Task: estimate the PBEsol ΔSCF on r²SCAN+rVV10 geometries result for a surface Ru atom (bonded to H and 9 Ru; level with the adsorbate-free surface's top heavy atom; one of 2 alike) beside reacted HexSH (split into C6H13S (on Ru) and H (on Ru)) on clean (0001) surface of ruthenium (surface concentration Γ = 0.99 nm⁻²) (remark: its lab check passed, but had no case like this; other products may be lower).
Answer: Fermi-referenced Ru 3d5/2 XPS binding energy calibrated to a single measured peak 279.68 eV and ΔBE(Ru 3d5/2) vs. the substrate peak -0.32 eV